barium scandium indium nitride Ba3ScInN4 (C2/c, monoclinic) by r2SCAN → largest atomic magnetic moment 0.22 μB, saturation magnetization 0.00 T, magnitude of the spin polarisation of the Fermi-level density of states 0.00 %, energy by which FM order is favored over the best competing order -30.1 meV per magnetic atom
AgInS2 (P21/m) by HSE06 → calculated energy gap 1.96 eV [experimental value: AgInS2 (phase not stated): band gap 1.95 eV]
LaYFeVO6 (P21, monoclinic) by r²SCAN+U → volumetric mass density 6.07 g cm⁻³, signed distance to the hull of all other phases (positive above) 20 meV per atom
fluorite-type PtAl2 (Fm-3m), (111) surface by PET-MAD → ΔE_ads of undissociated H2O (relaxed and computed with an ML potential) -0.75 eV
vanadium oxide V2O (C2/m, monoclinic) by r2SCAN → ΔHf -1.54 eV atom⁻¹ [experimental value: V2O (monoclinic): formation enthalpy -458 kJ/mol (298 K)]
ordered Zr0.5Ti0.5Mn2 (R3m, rhombohedral) by r2SCAN → volume per atom 15.4 Å³/atom
GdIn2O4 (C2/m) by r2SCAN → calculated minimum direct band gap 1.73 eV
copper peroxide (Pa-3, cubic) by r²SCAN+U (remark: the magnetic order is undecided) → largest atomic magnetic moment 0.95 μB, saturation magnetization 0.00 T